First-principles data

Compound, Case, Theory, Remark, Result
reaction Mo((CH3)3CN)2(N(CH3)2)2* + H* → Mo((CH3)3CN)2(N(CH3)2)* + HN(CH3)2* on Mo(321), -, RPBE//rev-vdW-DF2, this method puts whole depositions too far uphill, ΔE_rxn (species adsorbed separately) -1.60 eV
the reaction AlHI2* → AlHI* + I* on Cu(111), -, RPBE//rev-vdW-DF2, this method puts whole depositions too far uphill; an adsorbate has partly split, ΔE_rxn (species adsorbed separately) 0.03 eV
reaction Ru(CH3NC(CH2)NCH3)(Me-amd)(CO)2* → Ru(Me-amd)(CO)2* + CH3NC(CH2)NCH3* on Ru(10-11), "Me-amd: N,N'-dimethylacetamidinate", rev-vdW-DF2, this method puts whole depositions too far uphill, ΔE_rxn (species adsorbed separately) -0.88 eV
reaction Al(Me-amd)(C2H5)2* → Al(Me-amd)(C2H5)* + C2H5* on Al-terminated RuAl(100), "Me-amd: N,N'-dimethylacetamidinate", RPBE//rev-vdW-DF2, this method puts whole depositions too far uphill, ΔE_rxn (species adsorbed separately) -0.30 eV
reaction Ir(cod)(Cp)* + O* → Ir(Cp)* + cyclo[CH(O)CH2CH2CHCHCH2CH2CH]* on Ir(111), "cod: 1,5-cyclooctadiene", RPBE//rev-vdW-DF2, this method puts whole depositions too far uphill, ΔE_rxn (species adsorbed separately) -0.97 eV
clean Si(001)-(2×1) with a single subsurface C dopant atom just under the site, "reaction PH3(g) → PH2* + H* (dissociative adsorption) at the two atoms of one dimer (bare Si and bare Si), A = 2.36 nm² per surface cell", rev-vdW-DF2//r²SCAN+rVV10, not checked against measurements, energy of the product relative to the separated reactants -2.33 eV
surface reaction Al(CH3CH(CH2)CH3)3Cl(ads) → Al(CH3CH(CH2)CH3)2Cl(ads) + CH3CH(CH2)CH3(ads) on NiAl(110) with mixed Al/Ni termination, -, rev-vdW-DF2, this method puts whole depositions too far uphill, ΔE_rxn (species adsorbed separately) -0.55 eV
a-Si3N4 surface bearing 4.3 NH2 groups and 4.3 NH groups per nm², "reaction N-H* + MoCl5 → N-MoCl4* + HCl at a full inhibitor layer of acetic acid (bound by AcOH + NH2* → C2H3O2* + NH3; 4.3 per nm²), less one molecule per cell,, A = 1.16 nm² per cell", r²SCAN+rVV10, not checked against measurements; its edge-sharing tetrahedra may be unusually reactive; one patch of a glass that a learned potential made; the slab has a lower form, E(separated products) − E(separated reactants) -0.57 eV
surface reaction SiI3CH2CHCH2* → SiI2CH2CHCH2* + I* on the Ni-terminated δ-Ni2Si(100) surface (axes b < a < c), -, RPBE//rev-vdW-DF2, not checked against measurements, ΔE_rxn (species adsorbed separately) -1.99 eV
reaction Al(CH3CH(CH2)CH3)2(Cp)* → Al(CH3CH(CH2)CH3)2* + (Cp)* on Al-terminated Al3Ti(110), -, RPBE//rev-vdW-DF2, this method puts whole depositions too far uphill, ΔE_rxn (species adsorbed separately) -0.54 eV
reaction SiN(CH3)2* → N(CH3)2* + Si* on Si-terminated tetragonal WSi2(112), -, RPBE//rev-vdW-DF2, not checked against measurements, ΔE_rxn (species adsorbed separately) -0.64 eV
elementary step SiClI* → SiCl* + I* on the Si-terminated (011) surface of IrSi (axes b < a < c), -, r²SCAN+rVV10//rev-vdW-DF2, not checked against measurements, ΔE_rxn (species adsorbed separately) 0.09 eV
a-HfO2 with a surface OH coverage of 6.7 per nm², "reaction [C4H9O3P]H* + MoO2Cl2 → [C4H9O3P]MoO2Cl* + HCl at a full inhibitor layer of butylphosphonic acid (bound by BuPO3H2 + OH* → PC4H10O3* + H2O; 3.3 per nm²), A = 1.19 nm² per cell", ωB97M-V//r²SCAN+rVV10, not checked against measurements; one patch of a glass that a learned potential made, "ΔE, separated reactants → adsorbed products -0.48 eV"
"Si(100)-(2×1), with one Cl on each dimer atom", "etch step (*O)(*Si)(*SiCl)SiCl + Cl2(g) → (*Si)(*SiCl)SiCl2 + *OCl (Cl2 breaking the Si-O back bond; O inserted in one of its back bonds), 1.18 nm² cell", RPBE//r²SCAN+rVV10, not checked against measurements, E(product) − E(separated reactants) 3.18 eV
Cu2O(100) with 5.6×10¹⁴ cm⁻² bridging OH (copper native oxide model), "reaction CoCp(CO)2 → Co(C5H5)(CO)* + CO (CoCp(CO)2 = dicarbonyl(cyclopentadienyl)cobalt), A = 1.43 nm² per cell", r²SCAN+rVV10, not checked against measurements; a structure isn't fully relaxed, "ΔE, separated reactants → adsorbed products 0.18 eV; E(separated products) − E(separated reactants) 0.92 eV; desorption energy E_des of the gas-phase product 0.74 eV"
Nb(110) + 0.8 Br nm⁻² (terrace), "etch step *NbBr3 + *Br → NbBr4(g) (the Nb is an adatom, and takes Br from the terrace), surface area of 1.23 nm² per cell", r²SCAN+rVV10, not checked against measurements; the open-shell product is less sure, overall reaction energy to the desorbed products 6.93 eV; desorption energy of the product molecule 6.65 eV; energy cost of releasing the gaseous product from its lowest adsorbed form found 6.73 eV